r2SCAN+rVV10 predicts that a CuInP2S6-type monolayer of CuInP2Se6 (at -1% biaxial strain, relaxed from a polar start, dipole pointing up) (remark: not checked against measurements) has a VBM at Γ relative to the vacuum level above of -5.521 eV and a Γ-valley conduction band edge E_c relative to the vacuum level on the upper side of -4.047 eV. rev-vdW-DF2 with spin-orbit coupling gives a 6-layer stack of MoS2 in AbA BcB CaC AbA CaC AbA stacking (sites lettered from the bottom, anions in capitals) (remark: not checked against measurements) a VBM at Γ relative to the vacuum level above of -5.552 eV, a layer-projected weight of the valence band maximum (VBM) on layer 1 from the bottom of 0.00 %, a layer-projected weight of the valence band maximum (VBM) on layer 2 from the bottom of 6 %, a layer-projected weight of the valence band maximum (VBM) on layer 3 from the bottom of 23 %, a layer-projected weight of the valence band maximum (VBM) on layer 4 from the bottom of 40 % and a layer-projected weight of the valence band maximum (VBM) on layer 5 from the bottom of 25 %. rev-vdW-DF2 with spin-orbit coupling gives a bilayer of GaSe-type Ga2SSe (S-Ga-Ga-Se from the bottom) in AbbA BaaB stacking (sites lettered from the bottom, anions in capitals) (remark: not checked against measurements) an E_VBM − E_vac (top-side vacuum, k at 0.17 of Γ→K) of -5.628 eV, a layer-projected weight of the valence band maximum (VBM) on layer 1 from the bottom of 67 %, a layer-projected weight of the valence band maximum (VBM) on layer 2 from the bottom of 33 %, a Γ-valley conduction band edge E_c relative to the vacuum level on the upper side of -4.051 eV, a CBM weight on layer 1 from the bottom of 25 % and a CBM weight on layer 2 from the bottom of 75 %. optB86b-vdW gives the AbC BaC structure of the antiparallel (AP) bilayer with MgCl2 above PtSe2 (sites lettered from the bottom, anions in capitals, strained to a common lattice) (remark: not checked against measurements) an E_v vs. top-surface vacuum level of -5.581 eV and a conduction band edge E_c relative to the vacuum level on the upper side of -4.284 eV. HSE06 on r2SCAN+rVV10 geometries predicts that monolayer H-MoTe2 on a polar α-In2Se3-type Ga2Te3 monolayer (2×2 on √3×√3 cells, rotated by 30°, the polar layer strained to fit, the polar layer's dipole towards H-MoTe2, which lies on its fourfold side) (remark: not checked against measurements) has a valence band maximum relative to the vacuum above (at 0.47 of the way from Γ to K in the supercell's folded zone) of -4.649 eV, a layer-projected weight of the valence band maximum (VBM) on layer 1 from the bottom of 100 %, a layer-projected weight of the valence band maximum (VBM) on layer 2 from the bottom of 0.00 %, a conduction band minimum at M of the folded supercell zone, referenced to the vacuum above of -3.937 eV, a CBM weight on layer 1 from the bottom of 97 % and a CBM weight on layer 2 from the bottom of 3 %. DFT (LDA) predicts that a 6-layer stack of WS2 in AbA CaC AbA BcB AbA BcB stacking (sites lettered from the bottom, anions in capitals) (remark: not checked against measurements) has an E_v vs. top-surface vacuum level of -5.316 eV and a conduction band edge E_c relative to the vacuum level on the upper side of -4.407 eV. HSE06 on r2SCAN+rVV10 geometries predicts that α-In2Se3-type GaInSeTe2 monolayer, atomic planes Te/Ga/Se/In/Te from bottom to top (the polar form is the one with its fourfold metal below, in the reversed form with its fourfold metal above, on the polar form's lattice) (remark: not checked against measurements; the reversed form is unstable) has a top of the valence band at 0.32 of the distance from Γ to M referred to the vacuum level above of -5.278 eV and an E_CBM(M) − E_vac (top side) of -3.877 eV. rev-vdW-DF2 predicts that AcBbA BcCaB-stacked bilayer In2S3 (α-In2Se3 structure) with the tetrahedral sides facing each other (under a vertical pressure of 4 GPa, sites lettered from the bottom, anions in capitals) (remark: not checked against measurements; a layer's own planes slip at some shifts, so it may keep its form only by symmetry) has an E_v vs. top-surface vacuum level of -7.222 eV and a conduction band edge E_c relative to the vacuum level on the upper side of -6.297 eV.